Formula	System	Method	Remark	Core-level O 1s binding energy (from the vacuum level of the adsorbate-free surface, calibrated to one measured line) [eV]	Core-level O 1s binding-energy shift (relative to the substrate's own line) [eV]
α-cristobalite SiO₂ (101) with silanol number α_OH = 4.9 nm⁻² (single silanols)	O atom (in C6H19GaHfN3O2; bonded to H and Ga; accepting an H bond from O) of the adsorbed product of the step Ga-O-H* + Hf(NMe2)4 → Ga-O-Hf(NMe2)3* + HNMe2 (earlier: GaMe3 binds at O-H and loses Me as CH4, then H2O replaces the grafted group's Me with OH, releasing CH4 (twice)), adsorbed at a surface density of 0.61 × 10¹⁴ per cm²	HSE06 ΔSCF on r²SCAN+rVV10 geometries	its lab check passed, but had no case like this; the product may have lower forms	537.92	-0.03